Simulation summary

manganese zirconium nitride MnZr2N3 (#71) by r2SCAN -> G-modulus 141 GPa, E 356 GPa
Pd6InPb intermetallic (#225) by r2SCAN -> G-modulus 40 GPa, E 110 GPa
potassium arsenide KAs (#19) by r2SCAN+rVV10 -> G-modulus 9 GPa, E 25 GPa
sodium yttrium carbide NaY2C (#164) by r2SCAN -> G-modulus 17 GPa, E 43 GPa
Ir2InPS3 (#46) by r2SCAN -> G-modulus 47 GPa, E 125 GPa
PrIrPtB (P3212), no spin by PBE -> G-modulus 42 GPa, E 116 GPa
Gd2CTe (#194) by r2SCAN -> G-modulus 54.8 GPa, E 136 GPa
titanium vanadium carbide TiVC2 (#194) by r2SCAN -> G-modulus 154 GPa, E 391 GPa
cubic nickel diphosphide by r2SCAN -> G-modulus 121 GPa, E 288 GPa
calcium hexafluorosilicate (CaSiF6) (#225) by r2SCAN -> G-modulus 29 GPa, E 76 GPa
AlBF6 (#225) by PBE -> G-modulus 68 GPa, E 176 GPa
ordered K0.4Na2.6Bi (#139) by r2SCAN+rVV10 -> G-modulus 14 GPa, E 34 GPa
SmNi3Sn2 intermetallic (#189) by PBE -> G-modulus 35.3 GPa, E 95 GPa
EuAgP (P63/mmc) by r2SCAN -> G-modulus 39 GPa, E 97 GPa
vanadium boride V3B (#223) by r2SCAN -> G-modulus 91 GPa, E 237 GPa
mercury(II) bromide iodide (HgIBr) (#19) by r2SCAN+rVV10 -> G-modulus 6 GPa, E 15 GPa